First-principles data

## monoclinic Pb2GeS4 [P2_1/m, monoclinic]
LDA results
remark: doubtful: it includes the strain energy of another functional's geometry
E_f: -0.53 eV atom⁻¹

## tetragonal sodium perrhenate [I4_1/amd, tetragonal]
LDA results
remark: doubtful: it includes the strain energy of another functional's geometry
E_f: -2.05 eV atom⁻¹
expt.: NaReO4 (I41/a): formation enthalpy -1057.1 kJ/mol (298 K)

## monoclinic HfZr2Ni4As4 [Pm, monoclinic]
PBEsol results
E_f: -0.83 eV atom⁻¹

## trigonal RbCaSbI6 [P312, trigonal]
PET-MAD-S 1.6 (machine-learned potential) results
E_f: -1.33 eV atom⁻¹

## V3MnGa2C2 [P-3m1], P-3m1 order with 17% unlike pairs
PET-OMat-S (machine-learned potential) results
E_f: -0.45 eV atom⁻¹

## tetragonal UPSe [P4/nmm, tetragonal]
LDA results
E_f: -0.92 eV atom⁻¹

## Ba4Al2Ge2AsP [Pm]
MACE-MPA-0 (machine-learned potential) results
remark: doubtful: it relaxed to a cell whose proportions differ from the given one's by over 8%
E_f: -0.70 eV atom⁻¹

## rhombohedral ordered GaP0.2As0.8 [R-3m, rhombohedral]
MS-PBEl results
remark: doubtful: it includes the strain energy of another functional's geometry
E_f: 0.00 eV atom⁻¹

## monoclinic Li3CrH6 [C2/m, monoclinic]
PET-OMat-S (machine-learned potential) results
E_f: -0.23 eV atom⁻¹

## Ni3B2 [Immm]
MS-PBEl results
remark: doubtful: it includes the strain energy of another functional's geometry
E_f: -0.21 eV atom⁻¹

## trigonal In2B2P3As [P3m1, trigonal]
HSE06 results
E_f: 0.04 eV atom⁻¹

## hexagonal AgHgAl2O4 [P-6m2, hexagonal]
PBEsol results
E_f: -1.96 eV atom⁻¹

## monoclinic Hf3PtS2Se6 [P2/m, monoclinic]
r2SCAN+D3(BJ) results
E_f: -1.26 eV atom⁻¹

## monoclinic Co3Pt2Si5 [C2/m, monoclinic]
PBEsol results
E_f: -0.43 eV atom⁻¹

## monoclinic Sr3RuO6 [C2/m, monoclinic]
GAM results
remark: doubtful: it includes the strain energy of another functional's geometry
E_f: -1.75 eV atom⁻¹

## trigonal TaMoSi3C5 [P3m1, trigonal]
RPA@r2SCAN results
E_f: 0.02 eV atom⁻¹

## tetragonal ScAg5As [P4/mmm, tetragonal]
PBEsol results
E_f: 0.01 eV atom⁻¹

## monoclinic Sc2SSeTe [Pm, monoclinic]
r2SCAN+D3(BJ) results
E_f: -1.83 eV atom⁻¹

## monoclinic ZrNbIr10 [C2/m, monoclinic]
r2SCAN+SOC results
remark: doubtful: it includes the strain energy of another functional's geometry
E_f: -0.43 eV atom⁻¹

## tetragonal Rb2TeO2F4 [I4/m, tetragonal]
SevenNet-0 (machine-learned potential) results
E_f: -2.07 eV atom⁻¹

## Ba3AlO4F [I4/mcm]
SevenNet-l3i5 (machine-learned potential) results
E_f: -2.98 eV atom⁻¹

## La2GeBr2 [P-3m1]
HSE06+D3(BJ) results
E_f: -1.82 eV atom⁻¹

## trigonal cesium hexafluororhenate(IV) [P-3m1, trigonal]
OFR2 results
remark: doubtful: it includes the strain energy of another functional's geometry
E_f: -2.50 eV atom⁻¹

## orthorhombic BeZnGe2N4 [Ama2, orthorhombic]
HSE06 results
remark: doubtful: two programs disagree under PBEsol
E_f: -0.40 eV atom⁻¹